Within ωB97M-V/SMD//B3LYP-D4, the first intermediate in H3PO4-induced Hf–O bond rupture in water for a Hf(OH)2F–OHf(OH)3 cluster representing HfO2 (3 further explicit waters, etchant at 1 mol/L, a path on which the metal first binds the new group; at this point: with the bond whole and a new group other than water on the metal) is found to have a Hf-O Wiberg bond order (bond to the leaving group) of 0.91.
the second transition state in the aqueous cleavage of the Hf-O bond of Hf(OH)3-OY(OH)2(H2O) (a cluster model of doped or mixed HfO2) by HCl (3 further explicit waters, etchant at 1 mol/L, its parts already together, a path on which the metal first binds the new group; at this point: Hf-O breaks) was studied in ωB97M-V/SMD//B3LYP-D4, where its Hf-O Wiberg bond order (bond to the leaving group) equals 0.07.
Within ωB97M-V/SMD//B3LYP-D4, the first transition state in the aqueous cleavage of the Hf-N bond of Hf(OH)3-NH2 (a cluster model of the oxidised surface of a nitride of Hf) by H2O2 (keeping its O-O bond) (3 further explicit waters, etchant at 1 mol/L, a path on which the metal first binds the new group; at this point: Hf-O forms) is found to have a Hf-O Wiberg bond order (forming bond) of 0.10.
Within ωB97M-V/SMD//B3LYP-D4, the second transition state in the aqueous cleavage of the Hf-O bond of Hf(OH)3-OHf(OH)3 (a cluster model of HfO2) by H3PO4 (4 further explicit waters, etchant at 1 mol/L, a path on which the metal first binds the new group; at this point: H transfer) is found to have a Hf-O Wiberg bond order (bond to the leaving group) of 0.28, an intrinsic atomic orbital charge on the central Hf of 1.73 e and an intrinsic atomic orbital charge on the leaving O of -0.75 e.
TS1 for Hf–O cleavage by HF in the HfO2 cluster model Hf(OH)F2-OHf(OH)3 in aqueous solution (3 further explicit waters, etchant at 1 mol/L, a path on which the metal first binds the new group; at this point: Hf-F forms and H transfer) was studied in ωB97M-V/SMD//B3LYP-D4, where its Hf-O Wiberg bond order (bond to the leaving group) equals 0.47, its intrinsic atomic orbital charge on the central Hf equals 1.88 e, its intrinsic atomic orbital charge on the leaving O equals -0.82 e and its Hf-F Wiberg bond order (forming bond) equals 0.04.